Simulation summary

Calculations on a C substitutional on B in palladium boride (Pd13B2) (P-1, triclinic) (1 in every 4 substituted) with r2SCAN yield a DOS near EF (about ±0.4 eV) of 0.880 states/eV per atom.
With LDA, we obtain for intermetallic PuGa3 (R-3m, rhombohedral) a DOS near EF (about ±0.4 eV) of 1.294 states/eV per atom and a max. atomic spin moment ms of 4.819 μ_B.
Calculations on iron cobalt germanide (FeCo2Ge) (Fm-3m, cubic) with BEEF-vdW yield a DOS near EF (about ±0.4 eV) of 1.105 states/eV per atom, an electron spin polarization in an energy window around EF of -69.33 %, a max. atomic spin moment ms of 2.782 μ_B, an E_MAE (easy axis > 0) of 0.000 meV per atom, a magneto-crystalline anisotropy energy (MAE) per volume (positive values favour an easy axis) of 0.000 MJ/m³ and a local orbital moment on the most magnetic species of 0.072 μ_B.
Calculations on a neutral H interstitial in intermetallic Ta6CoSn2 (P31m, trigonal) (27-atom supercell) with r2SCAN+SOC yield a DOS near EF (about ±0.4 eV) of 0.554 states/eV per atom.
Calculations on LaNi3Cu2 (P6/mmm) with SCAN+rVV10 yield a DOS near EF (about ±0.4 eV) of 0.665 states/eV per atom.
Calculations on a Fe substitutional on vanadium in B2 VRu (Pm-3m, cubic) (dopant: Fe, 25%) with BEEF-vdW yield a DOS near EF (about ±0.4 eV) of 1.268 states/eV per atom, an electron spin polarization in an energy window around EF of -19.75 %, a net spin magnetic moment per cell of 3.224 μ_B and a max. atomic spin moment ms of 2.879 μ_B.
With r2SCAN, we obtain for Tl2TcF6 (P-3m1) (remark: doubtful: the average over energy may be far from the value at the Fermi level itself, and can even change the other way) a DOS near EF (about ±0.4 eV) of 0.927 states/eV per atom.
Calculations on a neutral Rh monovacancy (site 2 of 3) in lanthanum rhodium silver arsenide (La2Rh4AgAs3) (P-4m2, tetragonal) (30-atom supercell) with HSE06 yield a DOS near EF (about ±0.4 eV) of 0.390 states/eV per atom.